Formula & Symmetry & Case & Theory & Remark & Result \\
\hline
CuGe$_2$P$_3$ & #9 & (010) facet, d$_{slab}$ = 17.0 Å & PBEsol+D3(BJ) & doubtful & work function 4.8 eV \\
ZrWMoS$_6$ & - & neutral Mo on the S site (next to 2 Mo and 1 W) in a sheet, supercell of 27 atoms & DFT (PBEsol) & - & calculated electronic gap between occupied and empty levels 0.000 eV \\